Simulation summary

Q: What does MS2 give for Ta4GaSi (space group I422)?
A: The average DOS within approximately ±0.2 eV of the Fermi level is 0.548 states/eV per atom.

Q: What does PBEsol give for Ti1 Zn1 Zr1 (space group #107)?
A: The average DOS within approximately ±0.2 eV of the Fermi level is 1.129 states/eV per atom, the ⟨vF⟩ is 2.755 10⁵ m/s, the modulus of rigidity (Hill average) is 40.57 GPa, the isotropic Young's modulus in the Voigt–Reuss–Hill (VRH) scheme is 108.7 GPa, the C11 is 148.6 GPa and the C12 is 87.75 GPa.

Q: What does r2SCAN give for Mg1 S4 V2 (space group #12) (remark: doubtful: a missing or small moment may come from starting with too little spin, or none)?
A: The average DOS within approximately ±0.2 eV of the Fermi level is 0.518 states/eV per atom.

Task: estimate the WC result for Mg4 Sc1 Sr1 (space group #216) (+0.8% strain applied along the [110] axis).
Answer: average DOS within approximately ±0.2 eV of the Fermi level 0.862 states/eV per atom, E(ε) − E(0) 0.332 meV per atom and uniaxial tensile stress (negative in compression) 0.456 GPa

Q: What does r2SCAN+rVV10 give for Ba1 Cd2 Pt1 Si1 (space group #107)?
A: The average DOS within approximately ±0.2 eV of the Fermi level is 0.395 states/eV per atom.

Task: estimate the BEEF-vdW result for Ge2 Hg1 Pd1 Y1 (space group #119) (constrained to the YPdZnGe2 lattice).
Answer: average DOS within approximately ±0.2 eV of the Fermi level 0.228 states/eV per atom

Task: estimate the PBEsol result for Cd2 Mo1 N4 W1 (space group #187).
Answer: average DOS within approximately ±0.2 eV of the Fermi level 0.127 states/eV per atom

Q: What does HSE06 give for CaSr4 (space group R-3m) (on the lattice of BaSr4)?
A: The average DOS within approximately ±0.2 eV of the Fermi level is 1.300 states/eV per atom.